Formula; Space group; Case; Method; Remark; Result
Pb2ZrTiO6; I4mm; N substituting for O (next to 1 Zr), 1 in 18; PBEsol; doubtful: the moment doesn't fit the electron count, so bands are partly filled on this k-mesh; "total spin moment m_s of the cell 0.750 μ_B; largest on-site spin moment 0.447 μ_B"
schiavinatoite (BNbO4); -; (110) face, 6.6 Å slab; PBEsol; -; conduction band minimum below the vacuum level 5.12 eV
Ti2ReB2; P4/mbm; W substituting for Re, 1 in 6; PBEsol; -; electronic density of states near the Fermi level (within about 0.4 eV) 0.309 states/eV per atom
(100) ordered Hf0.5Ti0.5GeSi surface; C2; 8.7 Å slab; PBE; -; E_vac − E_F 4.05 eV